First-principles data

Ba6Hf3O10(O2)2 (space group C2/c) by r2SCAN+rVV10 → mass density 7.37 g/cc, energy relative to the most stable decomposition products 7 meV atom⁻¹, cohesive energy (E_coh) 6.43 eV atom⁻¹
ThCuBe (space group P63/mmc) by r2SCAN → mass density 9.09 g/cc, energy relative to the most stable decomposition products 132 meV atom⁻¹, cohesive energy (E_coh) 4.56 eV atom⁻¹, DOS at EF 0.97 per eV per atom
(C16H17ONSe)(C16H17O2N) (space group P1) by r2SCAN+D4 → mass density 1.50 g/cc, energy relative to the most stable decomposition products 188 meV atom⁻¹
Nb2TaBa2TlO10 (space group Cmcm) by r2SCAN → mass density 6.59 g/cc, energy relative to the most stable decomposition products 74 meV atom⁻¹, cohesive energy (E_coh) 6.35 eV atom⁻¹
MoNb2CN2 (space group Pmm2) by r2SCAN → mass density 8.33 g/cc, energy relative to the most stable decomposition products 24 meV atom⁻¹, cohesive energy (E_coh) 6.87 eV atom⁻¹, DOS at EF 0.12 per eV per atom
Sr3GeO (space group P63/mmc) by r2SCAN+rVV10 → mass density 4.58 g/cc, energy relative to the most stable decomposition products 57 meV atom⁻¹, cohesive energy (E_coh) 4.12 eV atom⁻¹
Al10Ni8Ba (space group P4/mmm) by r2SCAN → mass density 5.14 g/cc, energy relative to the most stable decomposition products 96 meV atom⁻¹, cohesive energy (E_coh) 4.48 eV atom⁻¹, DOS at EF 0.48 per eV per atom
W7KSi6N18 (space group C2/m) by r2SCAN → mass density 7.79 g/cc, energy relative to the most stable decomposition products 12 meV atom⁻¹, cohesive energy (E_coh) 6.25 eV atom⁻¹, DOS at EF 0.13 per eV per atom
GaCd2Cu3 (space group R-3m) by r2SCAN → mass density 9.06 g/cc, energy relative to the most stable decomposition products -13 meV atom⁻¹, cohesive energy (E_coh) 2.86 eV atom⁻¹, DOS at EF 0.23 per eV per atom
NaSr23B8N24 (space group P4/mmm) by r2SCAN → mass density 4.18 g/cc, energy relative to the most stable decomposition products 27 meV atom⁻¹, cohesive energy (E_coh) 4.76 eV atom⁻¹, DOS at EF 0.09 per eV per atom
yttrium oxytungstate (Y2WO6) (space group C2/c) by r2SCAN → mass density 6.65 g/cc, energy relative to the most stable decomposition products 13 meV atom⁻¹, cohesive energy (E_coh) 7.00 eV atom⁻¹ [measured: Y2WO6 (P21/m): density = 6630 kg/m³, or 6.63 g/cm³]
MgAl6TcSi16O48 (space group P1) by r2SCAN+rVV10 → mass density 2.83 g/cc, energy relative to the most stable decomposition products 135 meV atom⁻¹, cohesive energy (E_coh) 6.19 eV atom⁻¹
Pr3ErO6 (space group R-3) by r2SCAN → mass density 6.76 g/cc, energy relative to the most stable decomposition products -6 meV atom⁻¹
Rh2BiTe3 (space group Pc) by r2SCAN → mass density 9.49 g/cc, energy relative to the most stable decomposition products 23 meV atom⁻¹, cohesive energy (E_coh) 3.75 eV atom⁻¹, DOS at EF 0.62 per eV per atom
CuLaO2 (space group P63/mmc) by r2SCAN → mass density 5.38 g/cc, energy relative to the most stable decomposition products 19 meV atom⁻¹, cohesive energy (E_coh) 5.87 eV atom⁻¹
titanium dioxide (TiO2) (space group Pbcn) by r2SCAN → mass density 4.29 g/cc, energy relative to the most stable decomposition products 16 meV atom⁻¹, cohesive energy (E_coh) 6.77 eV atom⁻¹ [measured: TiO2 (phase not stated): density = 4.25 g/cm³ (theoretical density); TiO2 (rutile, P42/mnm): cohesive energy = 6.5805 eV per atom (0 K)]
InAgI2 (space group I4/mcm) by r2SCAN → mass density 5.83 g/cc, energy relative to the most stable decomposition products 56 meV atom⁻¹, cohesive energy (E_coh) 2.36 eV atom⁻¹
BaNbBi (space group I4/mmm) by r2SCAN+rVV10 → mass density 7.02 g/cc, energy relative to the most stable decomposition products 437 meV atom⁻¹, cohesive energy (E_coh) 4.15 eV atom⁻¹, DOS at EF 0.66 per eV per atom
Co2P (space group Pnma) by r2SCAN → mass density 7.75 g/cc, energy relative to the most stable decomposition products 50 meV atom⁻¹, cohesive energy (E_coh) 4.69 eV atom⁻¹, DOS at EF 0.26 per eV per atom [measured: density = 7.55 g/cm³ (X-ray)]
Zn15Ge (space group P-6m2) by r2SCAN+rVV10 → mass density 7.47 g/cc, energy relative to the most stable decomposition products 54 meV atom⁻¹, cohesive energy (E_coh) 1.78 eV atom⁻¹, DOS at EF 0.17 per eV per atom
bismuthyl nitrate (BiO(NO3)) (space group P21/m) by optB86b-vdW → mass density 5.01 g/cc, energy relative to the most stable decomposition products 48 meV atom⁻¹ [measured: BiO(NO3) (phase not stated): density = 4.93 g/cm³ (298 K)]
CuCs4Cl5 (space group Pm) by r2SCAN → mass density 3.65 g/cc, cohesive energy (E_coh) 3.19 eV atom⁻¹
Sn3Cu3Co4Hf4Sc3Sb4 (space group Imm2) by r2SCAN → mass density 8.88 g/cc, energy relative to the most stable decomposition products 19 meV atom⁻¹, cohesive energy (E_coh) 4.83 eV atom⁻¹
Mn2LiAs (space group P-4m2) by r2SCAN → mass density 5.35 g/cc, energy relative to the most stable decomposition products 346 meV atom⁻¹, cohesive energy (E_coh) 2.92 eV atom⁻¹, DOS at EF 0.43 per eV per atom